DFT results

Calculations on monoclinic BiSn$_{3}$Cd$_{3}$As$_{2}$Sb$_{3}$ in Cm, No. 8 with r2SCAN yield a density of states within about 0.4 eV of the Fermi level of 0.136 states/eV per atom, a highest zone-centre vibration of the computed cell of 220.2 cm⁻¹ and an energy of mixing from CdSnAsSb and CdSnBiSb in the R3m structure of -1.788 meV/atom.

Calculations on trigonal Co$_{2}$CdO$_{3}$ in P3m1, No. 156 with r2SCAN+rVV10 (remark: not the ground state) yield a volume of 12.9 Å³/atom.